DFT results

SrPt3Si2 (P6/mmm), Sn substituting for Si, 1 in 12 | DFT (r2SCAN) | energy of substitution: 0.66 eV
NaAcPb2S4 (sodium actinium lead sulfide) (I4/mmm, tetragonal), (1 0 0) slab, thickness t = 14.8 Å | BEEF-vdW | electron affinity: 3.35 eV
intermetallic TiCoAl (Cmcm, orthorhombic), (0 0 1) slab, thickness t = 10.0 Å | hybrid DFT (HSE06) | calculated energy gap: 0.00 eV
intermetallic PtCuZn3 (C2/c, monoclinic) | DFT (PBEsol) | density of states N(E) averaged over approximately E_F ± 0.2 eV: 0.304 states/eV per atom | Hill-averaged shear modulus G_H: 45.02 GPa | E_Hill: 123.0 GPa | Voigt-Reuss-Hill Poisson ratio ν_VRH: 0.366 | longitudinal sound velocity v_l (polycrystalline): 4.329 km s⁻¹ | transverse elastic wave velocity in the polycrystal: 1.992 km s⁻¹
intermetallic TiCu2, (10-10)-oriented slab, approximately 7 Å thick, with Ir on the outermost Cu sites | hybrid DFT (HSE06) | calculated energy gap: 0.00 eV
intermetallic Sc2PdGa3 (P6_3/mmc, hexagonal), (10-10) slab, thickness t = 13.7 Å | DFT (r2SCAN) | surface energy σ: 1.25 J m⁻²
CaTeO4 (calcium tellurate) (Pbcn, orthorhombic), S on the O site (SO) (next to 2 Te), substituted fraction x = 1/32 | mBEEF (remark: doubtful: it includes the strain energy of another functional's geometry) | energy of substitution: 3.41 eV
Sc4CoSb (scandium cobalt antimonide) (C2/c, monoclinic), neutral Sc antisite on the Sb site (ScSb), 24-atom supercell, referenced to the pure elements | PET-OMAD-S (machine-learned potential) | formation energy E_f: 3.06 eV